h-BN-like Ga0.75Sc0.25N with 50% Al substitution on the cation sublattice, layers constrained to be planar, zero stress, one Al24Sc12Ga12N48 special quasirandom structure (SQS) by DFT (r2SCAN) → unit-cell edge length a 3.406 Å, unit-cell parameter c 4.357 Å
polar orthorhombic (Pca21) HfO2 with La on 6.25% of the cation sites, Si on 3.12% of the cation sites and compensating vacancies on 1.56% of the O sites, stress-free, one quasi-random Hf29La2SiO63 cell by DFT (PBEsol) (remark: not checked against measurements; a more distorted form of the stress-free polar phase is lower) → unit-cell edge length a 5.263 Å, unit-cell parameter b 5.060 Å, unit-cell parameter c 5.085 Å
InGaZnO4 in the amorphous state, Zn atom (bonded to 4 O; 3.28 Å from the defect) at an O vacancy holding two H (charge 0; as two H on metals; the missing O was bonded to 1 Ga and 2 Zn; nearest metals Zn at 1.5 Å, Zn at 2.7 Å, Zn at 2.8 Å, Zn at 3.5 Å and Ga at 3.5 Å) by LAK on r2SCAN geometries (remark: such values missed their lab check; a learned potential made the glass; the structure isn't a minimum in HSE06; includes a lasting rearrangement of the glass; the sign means little, as η is near 1) → ⁶⁷Zn NQCC (C_Q) -24.3 MHz
zinc-blende GaAs in F-43m, Hf on Ga's site by G0W0@r2SCAN + r2SCAN relaxation energies (remark: spin-orbit coupling matters here, and is left out; less sure for a partly filled d or f shell; not converged with the cell's size; not checked against measurements) → charge-state transition level (1+/0) referenced to the VBM 1.43 eV
4H-SiC (P63mc) with Ga on 1.56% of the Si sites (7.6×10²⁰ cm⁻³), periodic array of neutral dopants, site beside 4 C (hexagonal), at the undoped r2SCAN lattice, site symmetry 3m, no spin-orbit coupling by TASK on r2SCAN geometries (remark: not checked against measurements; another form is close in energy, and other methods may prefer it) → doping-induced valence band edge shift (aligned at the host cores) 0.100 eV, Bloch character retained by the valence band edge 85 %, proportion of the VBM wavefunction residing on Ga 3.4 %, ΔE_CBM (doped minus undoped, host cores aligned) 0.057 eV, spectral weight retained by the conduction band edge 99 %, percentage contribution of gallium to the conduction band minimum (CBM) 0.6 %
pristine W(110), reaction [C5H7O2]* + Mo(PhEt)2 → [C5H7O2]Mo(PhEt)* + PhEt (Mo(PhEt)2 = bis(ethylbenzene)molybdenum) at a full inhibitor layer of acetylacetone (enol) (bound by Hacac → C5H7O2* + ½ H2; 2.7 per nm²), 1.48 nm² periodic slab model by r2SCAN+rVV10 (remark: not checked against measurements) → net reaction energy with reactants and products at infinite separation 1.67 eV
NiCl2 bulk in R-3m, etch reaction NiCl2(s) + CO(g) → NiCl2(CO)(g) by ωB97M-V//r2SCAN+rVV10 (remark: only r2SCAN+rVV10 has a lab check's verdict; another spin state is close in energy) → overall ΔE per removed atom 2.22 eV
Ta(CH3)3Cl2 + SiH4 → Ta(SiH3)(CH3)3Cl + HCl (silylation, gas phase) by ωB97M-V//ωB97X-D3(BJ) (remark: not checked against measurements) → enthalpy of the singlet transition state relative to the separated reactants at 298 K 186.8 kJ/mol
V6O13 in C2/m by RPBE//rev-vdW-DF2 (remark: not checked against measurements; its phonons are doubtful; open d shells are described poorly without a U) → harmonic formation enthalpy at 298 K relative to solid V and gaseous O2 at 1 bar -2.181 eV/atom
transition state for conversion of SiHCl3 and HCl into SiCl4 and H2 by homogeneous vapor-phase protonolysis, singlet-state reaction by ωB97X-D3(BJ) → r(Si–H) for the bond being broken 1.66 Å, Mayer bond order (MBO) of the Si–H bond being broken 0.47, r(H–Cl) for the bond being broken 1.64 Å, Mayer bond order (MBO) of the H–Cl bond being broken 0.32, r_Si–Cl (forming bond) 2.42 Å, forming-bond Si-Cl Mayer BO 0.68
[Zn(S2O3)(H2O)5] species in an aqueous medium, octahedral, singlet, ligand bound by 1 S; ligand, in any protonation state: thiosulfate by ωB97M-V/SMD//B3LYP-D4 with no outer waters → orbital energy of the HOMO -8.768 eV, LUMO energy (may be a diffuse state) 0.396 eV, ΔE_solv (continuum model) -319.6 kJ/mol, dipole magnitude 29.40 D
otherwise Cl-covered Ge(001)-2×1, reaction SiH4(g) → SiH3* + H* (dissociative adsorption) at the two atoms of one dimer (bare Ge and bare Ge), 2.56 nm² cell by transition-state theory on HSE06-D3(BJ)//r2SCAN+rVV10 (remark: r2SCAN+rVV10 missed its lab check on barriers) → log10(rate/s⁻¹) per free site from the gas at 1 Torr, 300 °C 3.2, log10(rate/s⁻¹) per free site from the gas at 1 Torr, 400 °C 3.2, log10(rate/s⁻¹) per free site from the gas at 1 Torr, 500 °C 3.3
gaseous NbO2F, name: fluorodioxoniobium by binary-encounter-Bethe (BEB) theory on Hartree-Fock orbitals with an ωB97M-V threshold (remark: not checked against measurements; Hartree-Fock's electronic state may differ from DFT's) → total electron-impact ionization cross section at 12 eV 0.0554 Å², total electron-impact ionization cross section at 15 eV 0.427 Å², total electron-impact ionization cross section at 20 eV 1.77 Å², total electron-impact ionization cross section at 30 eV 4.05 Å², total electron-impact ionization cross section at 50 eV 6.26 Å², total electron-impact ionization cross section at 70 eV 7.15 Å²
amorphous InGaZnO_x (In/Ga/Zn molar ratio 4/2/3), In atom (with a share of the trapped electrons; neighbours O at 2.12, 2.23 and 2.30 Å; nearest metal In at 2.99 Å; 3.58 Å from the defect) at an O vacancy holding one H (charge -1; as H on metal; the missing O was bonded to 1 In, 1 Ga and 2 Zn; nearest metals Ga at 1.7 Å, Zn at 2.1 Å, In at 2.5 Å, Zn at 2.9 Å and Zn at 3.5 Å) by DFT (r2SCAN) (remark: not checked against measurements; a learned potential made the glass; it may ionize in a larger cell; metals trap two of the electrons, and in HSE06 such forms are almost never as stable as charge +1; without the cell's charged background, about 0.2 eV higher per unit of positive charge; with the core hole its sign may differ) → In 1s binding energy shift in the initial-state approximation, relative to the In mean in the pristine film 0.48 eV, initial-state ΔBE(In 1s) vs. the same atom without the defect 0.39 eV
N dangling bond (backed by three Ga) near the interface of Al2SiO5 on GaN(0001), distance from interface 2 1.2 Å, within GaN, (000-1) N-face in contact with Al2SiO5 by hybrid DFT (HSE06) (remark: one site in one model; this method failed its lab check on Si and SiC) → U_eff (q = 0) 0.84 eV
amorphous In-Ga oxide (In:Ga = 1:1), O atom (bonded to 3 Ga; 2.88 Å from the defect) at an O vacancy (charge 0; the missing O was bonded to 1 In and 2 Ga; nearest metals Ga at 1.7 Å, Ga at 1.7 Å, In at 2.5 Å, In at 2.9 Å and Ga at 3.2 Å) by LAK on r2SCAN geometries (remark: such values missed their lab check; a learned potential made the glass) → C_Q(¹⁷O) 4.43 MHz
intermediate local minimum on the gas-phase silylation path from Pt(CH2CHCH2)2 + Si2H6 to Pt(CH2CHCH2)(SiH3) + SiH3CH2CHCH2, singlet, containing the reactant's Pt–C bond and the product's Pt–Si bond but no other reacting bond by ωB97X-D3(BJ) → Si-C bond distance (bond that forms during the reaction) 3.19 Å, Si-C Mayer bond order (bond formed by the reaction) 0.11
alpha-quartz silica, Nb_Si by r2SCAN with HSE06 band edges (remark: less sure for a partly filled d or f shell; the host's gap may be too narrow; this method missed its lab check) → charge-state transition level (1+/0) referenced to the VBM 4.85 eV, charge-state transition level (1+/0) under the CBM 2.94 eV
Gd/F co-substituted polar orthorhombic HfO2, Gd at 3.12% of the cation sublattice and F at 1.56% of the anion sublattice, stress-free, single Hf31GdO63F special quasirandom structure, collective polarization reversal through the Pbcm intermediate with oxygen crossing the cation planes by r2SCAN+rVV10 (remark: this method missed its lab check; real films switch at far lower fields) → intrinsic coercive field from max. dE/dP along the path, forward switching 17.2 MV/cm, ideal coercive field from the steepest point of the switching energy profile, backward 17.2 MV/cm
silver (Ag) in Fm-3m, carbon interstitial at an intrinsic-type stacking fault with (111) fault plane by r2SCAN (VASP) (remark: not checked against measurements) → minimum segregation energy over the fault sites (E_seg < 0 when bound) -0.181 eV
the gas-phase reaction Mg(NMe2)2 → MgH(NMe2) + MeN=CH2 by transition-state theory on r2SCAN-D4//PBE0-D3(BJ) (remark: not checked against measurements; the saddle lies below the separated products) → log10 of the high-pressure-limit unimolecular rate constant k∞ in s⁻¹ at 200 °C 1.9, log10 of the high-pressure-limit unimolecular rate constant k∞ in s⁻¹ at 300 °C 4.0, log10 of the high-pressure-limit unimolecular rate constant k∞ in s⁻¹ at 400 °C 5.4
tetragonal (P42/nmc) HfO2 with Al on 6.25% of the cation sites and Nb on 6.25% of the cation sites, clamped to the polar phase's (001) plane at -2% biaxial strain, in its own lowest orientation, one quasi-random Hf28Al2Nb2O64 cell by DFT (LDA) (remark: not checked against measurements; the tetragonal cell is distorted, and is tetragonal only on average) → short lattice constant of the pseudocubic cell 4.842 Å, intermediate pseudo-cubic cell parameter 5.075 Å, length of the longest pseudocubic cell edge 5.195 Å
hafnium silicate (HfSiO4) in I4_1/amd, V_O-V_Si, ground-state configuration in each charge state by DD-r2SCAN (remark: not checked against measurements) → min eig(P_ij), elastic dipole tensor, q = -2, E_F − E_VBM = 0 (positive for expansion) 4.1 eV, intermediate principal value of the elastic dipole tensor (positive = expansive) for charge state -2, Fermi level at the VBM 6.3 eV, maximum eigenvalue of the elastic dipole tensor P_ij for q = -2 and E_F = E_VBM (positive = expansive) 16.4 eV
single hydrogen atom at an oxygen vacancy site in amorphous In-Ga-Zn oxide, cation ratio In:Ga:Zn = 5:1:6, H attached to both Ga (1.62 Å) and In (2.13 Å), 2.74 Å from the closest O, charge state q = 0 by DFT (r2SCAN) (remark: a learned potential made the glass) → net Bader charge of H -0.43 e